Computed values

With hybrid DFT (HSE06), we obtain for the (11-20) surface of Hf2CSi (P63/mmc) (8.1 Å film) a work function Φ of 3.35 eV.
Calculations on a (10-10) slab of LaAgAl4Ge2 (R-3m) (6.1 Å thick) with DFT (r2SCAN) yield a calculated energy band gap of 0.00 eV.
Calculations on a neutral Si vacancy in MgCu6Si2 (P4/mmm) (36-atom cell, from the pure elements) with DFT (PBEsol) yield a ΔE_f of 1.34 eV.
Calculations on a germanium dopant on a bismuth site (6-fold site) in Li4Ba3Bi4 (C2/m) (substituted fraction x = 1/12) with hybrid DFT (HSE06) yield a substitution energy E_sub of 2.04 eV.
Calculations on Ca2SCl2 (R-3m) with r2SCAN+D4 yield a cell volume per atom of 26.0 Å3/atom.
Calculations on a (110) slab of VRuIrGa (F-43m) (4.2 Å thick) with BEEF-vdW yield a work function Φ of 4.86 eV.
With DFT (r2SCAN), we obtain for Ti4Rh4As3P (P-43m) a v_t (polycrystal) of 2.945 km/s and a Debye temperature derived from elastic moduli of 386.7 K.
Calculations on TaS2H (R3m) with DFT (LDA) yield a hole eff. mass (directional harmonic avg.) of 0.847 m₀.